Simulation summary

Formula	Space group	System	Functional	Remark	Result
α-quartz silicon dioxide	No. 154	Pt_i, charge -1, spin 1/2, about C1 symmetry, nucleus: O with 2 Si at 1.62 to 1.63 Å and 1 Pt at 2.34 Å, 2.34 Å from the atom with the most spin	r²SCAN on HSE06 geometries	this charge is never the stable one; in a test radical the isotropic part was over 25% off the all-electron value	isotropic hyperfine parameter a for ¹⁷O -33.2 MHz; ¹⁷O anisotropic hfi parameter (A∥ − a)/2 -4.13 MHz
corundum (aluminium oxide)	-	Cu_i, charge +2, spin 1/2, about Ci symmetry, nucleus: O with 4 Al at 1.89 to 2.08 Å and 1 Cu at 2.06 Å, 2.06 Å from the atom with the most spin, mean of 2 alike	PBEsol on HSE06 geometries	-	isotropic hyperfine parameter a for ¹⁷O 3.07 MHz; ¹⁷O anisotropic hfi parameter (A∥ − a)/2 -0.56 MHz; ¹⁷O quadrupolar coupling constant CQ 1.89 MHz; spin-up minus spin-down electron count in the atom's Voronoi cell -0.004 electrons